First-principles data

TS geometry for migration of atomic nitrogen into the NiSi2(111) surface terminated by Si, end states: most stable surface site and most stable subsurface site down to 2.58 Å, moving atom: the most weakly adsorbed of 3 N per cell (5.9 nm⁻²), others remain adsorbed by rev-vdW-DF2 (remark: the layer reconstructs the surface, and other reconstructions may be lower; a whole plane shifted sideways, so it may depend on the slab's size; the saddle leads to a state with a displaced host atom) => N vibrational frequency (lower of two transverse modes, frozen lattice) 449 cm-1, higher of the two N vibrational frequencies perpendicular to the path (host atoms fixed) 636 cm-1
additional N atom in a-Ru72B28, in one cell, at the highest saddle of the easiest endless path, with nearby atoms B 1.57, Ru 2.01, Ru 2.01, Ru 2.02, Ru 2.04, Ru 2.49 Å away by DFT (r2SCAN) (remark: a learned potential made the glass; no mode is imaginary here, as the unstable one also moves the host) => vibration frequency of the softest of the three nitrogen modes in a static host 273 cm-1, second-highest of the three vibrational frequencies of N in the frozen host 556 cm-1, highest of the three N vibrational frequencies with host atoms fixed 599 cm-1
subsurface N interstitial in CoSi(100) (Co/Si termination), least strongly bound atom of the N adlayer (10.3 nm⁻², 8 per cell), lowest-energy site at a depth of up to 2.15 Å, other adatoms remaining on the surface by rev-vdW-DF2 (remark: metastable, as a structure with a displaced host atom lies lower) => lowest of three vibrational eigenfrequencies with only the N atom free to move 401 cm-1, N vibrational frequency (second highest of three modes, frozen lattice) 460 cm-1, highest of the three vibrational frequencies of N (host atoms fixed) 790 cm-1